DFT results

F dopant at the O site of amorphous Ga-Zn-O with cation ratio Ga:Zn = 1:5, at an O site originally bonded to Zn at 1.96 Å, Zn at 2.00 Å, Zn at 2.02 Å, Zn at 2.03 Å | DD-PBE0 (remark: a learned potential made the glass; not checked against measurements; one site in one model) | Fermi level, counted upwards from the conduction band minimum, at which the ion takes two electrons and parts into a neutral O vacancy and a distant ion (charge +1) -0.24 eV
F dopant at the O site of amorphous In-Ga-O with cation ratio In:Ga = 2:1, at an O site originally bonded to Ga at 1.86 Å, Ga at 1.94 Å, In at 2.26 Å | HSE06 (remark: a learned potential made the glass; not checked against measurements; one site in one model) | Fermi level, counted upwards from the conduction band minimum, at which the ion takes two electrons and parts into a neutral O vacancy and a distant ion (charge +1) 1.15 eV